{"compound": "thermal ALD of RhAl on Al/Rh-terminated RhAl(110) from [RhCl(CO)2]2, then Al(C2H5)3", "system": "doses: 10 Pa for 2 s then 100 Pa for 10 s, with 5 s purges", "method": "a mean-field microkinetic model on r2SCAN+rVV10//rev-vdW-DF2 (worse than guessing on published processes)", "remark": "this model missed its lab check; growth from the precursor alone may be false; the model has no sink for the precursor's carbon, so any that stays limits growth; self-limited growth, with solid Al2O3 favoured", "net number of Al atoms deposited per unit area per cycle at 100 °C [atoms/nm²]": 0.71, "net number of Rh atoms deposited per unit area per cycle at 100 °C [atoms/nm²]": 0.71}
{"compound": "Ir(CH2CHCH2)3/purge/Al(N(CH3)2)3/purge/H2/purge sequence for thermal ALD of IrAl on Al/Ir-terminated IrAl(110)", "system": "doses: 10 Pa for 2 s then 100 Pa for 10 s then 100 Pa for 10 s, with 5 s purges", "method": "a mean-field microkinetic model on optB88-vdW//rev-vdW-DF2 (worse than guessing on published processes)", "remark": "this model missed its lab check; the model has no sink for the precursor's carbon, so any that stays limits growth; no growth of IrAl, with solid AlN favoured; that may be false, as this functional puts deposition too far uphill; not yet steady", "net number of Al atoms deposited per unit area per cycle at 200 °C [atoms/nm²]": 0.25, "net number of Ir atoms deposited per unit area per cycle at 200 °C [atoms/nm²]": 0.058}
{"compound": "thermal ALD of Ni2Al3 on Al-terminated Ni2Al3(10-11) from Ni(EtCp)2, then Al(CH3)3, then H2", "system": "doses: 10 Pa for 2 s then 100 Pa for 10 s then 100 Pa for 10 s, with 5 s purges", "method": "a mean-field microkinetic model on RPBE//rev-vdW-DF2 (worse than guessing on published processes)", "remark": "this model missed its lab check; the model has no sink for the precursor's carbon, so any that stays limits growth; the cycles deposit an excess of the co-reactant's metal, with solid C favoured; the co-reactant alone keeps depositing its own metal", "net number of Al atoms deposited per unit area per cycle at 400 °C [atoms/nm²]": 27, "net number of Ni atoms deposited per unit area per cycle at 400 °C [atoms/nm²]": 0.00}
{"compound": "thermal ALD of NiAl on Al-terminated NiAl(100) from NiCp(NO), then Al(CH3)3", "system": "doses: 10 Pa for 2 s then 100 Pa for 10 s, with 5 s purges", "method": "a mean-field microkinetic model on optB88-vdW//rev-vdW-DF2 (worse than guessing on published processes)", "remark": "this model missed its lab check; growth from the precursor alone may be false; the precursor already loosens a ligand as it lands; the model has no sink for the precursor's carbon, so any that stays limits growth; saturation is unsure, as dense layers rebuild the surface; no growth of NiAl, with solid AlN favoured; that may be false, as this functional puts deposition too far uphill; the co-reactant alone keeps depositing its own metal; not yet steady", "net number of Al atoms deposited per unit area per cycle at 400 °C [atoms/nm²]": 0.92, "net number of Ni atoms deposited per unit area per cycle at 400 °C [atoms/nm²]": 0.011}
{"compound": "thermal ALD of CuAl on Al/Cu-terminated η2-CuAl(001) (axes b < c < a) from [Cu(iPr-amd)]2, then AlCl3, then H2", "system": "doses: 10 Pa for 2 s then 100 Pa for 10 s then 100 Pa for 10 s, with 5 s purges, iPr-amd: N,N'-diisopropylacetamidinate", "method": "a mean-field microkinetic model on RPBE//rev-vdW-DF2 (worse than guessing on published processes)", "remark": "this model missed its lab check; growth from the precursor alone may be false; the precursor already loosens a ligand as it lands; the model has no sink for the precursor's carbon, so any that stays limits growth; saturation is unsure, as dense layers rebuild the surface; no growth of CuAl; that may be false, as this functional puts deposition too far uphill", "net number of Al atoms deposited per unit area per cycle at 100 °C [atoms/nm²]": 0.00, "net number of Cu atoms deposited per unit area per cycle at 100 °C [atoms/nm²]": 0.00}
{"compound": "thermal ALD of Al3Ti on Al-terminated Al3Ti(110) from Ti(N(CH3)2)2Cl2, then Al(CH3)3, then H2", "system": "doses: 10 Pa for 2 s then 100 Pa for 10 s then 100 Pa for 10 s, with 5 s purges", "method": "a mean-field microkinetic model on rev-vdW-DF2 (worse than guessing on published processes)", "remark": "this model missed its lab check; growth from the precursor alone may be false; the model has no sink for the precursor's carbon, so any that stays limits growth; saturation is unsure, as dense layers rebuild the surface; no growth of Al3Ti, with solid TiC favoured; that may be false, as this functional puts deposition too far uphill", "net number of Al atoms deposited per unit area per cycle at 200 °C [atoms/nm²]": -0.023, "net number of Ti atoms deposited per unit area per cycle at 200 °C [atoms/nm²]": 0.0054}
{"compound": "thermal ALD of ZrAl3 on Al-terminated D023-ZrAl3(110) from Zr(N(CH3)2)4, then AlH3(N(CH3)3)", "system": "doses: 10 Pa for 2 s then 100 Pa for 10 s, with 5 s purges", "method": "a mean-field microkinetic model on optB88-vdW//rev-vdW-DF2 (worse than guessing on published processes)", "remark": "this model missed its lab check; growth from the precursor alone may be false; the model has no sink for the precursor's carbon, so any that stays limits growth; some by-products' volatility is assumed; saturation is unsure, as dense layers rebuild the surface; the cycles deposit an excess of the co-reactant's metal, with solid AlN favoured; the co-reactant alone keeps depositing its own metal; not yet steady", "net number of Al atoms deposited per unit area per cycle at 200 °C [atoms/nm²]": 67000, "net number of Zr atoms deposited per unit area per cycle at 200 °C [atoms/nm²]": 0.10}
{"compound": "thermal ALD of RuAl on Al-terminated RuAl(100) from Ru(chd)(CO)3, then Al(C2H5)3", "system": "doses: 10 Pa for 2 s then 100 Pa for 10 s, with 5 s purges, chd: 1,3-cyclohexadiene", "method": "a mean-field microkinetic model on r2SCAN+rVV10//rev-vdW-DF2 (worse than guessing on published processes)", "remark": "this model missed its lab check; growth from the precursor alone may be false; the model has no sink for the precursor's carbon, so any that stays limits growth; the cycles deposit an excess of the co-reactant's metal, with solid Al2O3 favoured; the co-reactant alone keeps depositing its own metal", "net number of Al atoms deposited per unit area per cycle at 400 °C [atoms/nm²]": 190, "net number of Ru atoms deposited per unit area per cycle at 400 °C [atoms/nm²]": 0.0051}